According to PBEsol, Li2NaF3 [#10] (-1% (010) biaxial strain) (remark: doubtful) has a hole eff. mass (directional harmonic avg.) of 2.442 m_e. At the rev-vdW-DF2 level, B2NP [#187] shows a hole eff. mass (directional harmonic avg.) of 0.116 m_e.